Simulation summary

film of a-SiO1.45N0.36 on single-layer WS2 | r2SCAN (remark: a learned potential made the glass; this method failed its lab check) | insulator mass density ρ: 2.407 g/cm^3 | optical dielectric constant of the insulator: 2.474
amorphous AlBO3 on InGaAs2 | r2SCAN (remark: a learned potential made the glass; this method failed its lab check) | insulator mass density ρ: 2.265 g/cm^3 | optical dielectric constant of the insulator: 2.307
film of a-La0.5Si0.5O1.07N0.46 on GaN | r2SCAN (remark: a learned potential made the glass) | insulator mass density ρ: 4.672 g/cm^3 | optical dielectric constant of the insulator: 3.770
film of a-Ca0.6La0.4O1.2 on Si | r2SCAN (remark: a learned potential made the glass; this method failed its lab check) | insulator mass density ρ: 4.189 g/cm^3 | optical dielectric constant of the insulator: 3.529
film of a-Pr2Si2O7 on GaP | r2SCAN (remark: a learned potential made the glass; this method failed its lab check) | insulator mass density ρ: 4.643 g/cm^3 | optical dielectric constant of the insulator: 3.171
film of a-Ca0.5P0.5O1.5N0.17 on Ge | r2SCAN (remark: a learned potential made the glass; this method failed its lab check) | insulator mass density ρ: 2.678 g/cm^3 | optical dielectric constant of the insulator: 2.560
film of a-Si0.6Al0.4O0.72N0.72 on GaN | r2SCAN (remark: a learned potential made the glass) | insulator mass density ρ: 2.559 g/cm^3 | optical dielectric constant of the insulator: 2.982
film of a-Ga0.9Nb0.1O1.6 on GaN | r2SCAN (remark: a learned potential made the glass) | insulator mass density ρ: 4.768 g/cm^3 | optical dielectric constant of the insulator: 3.404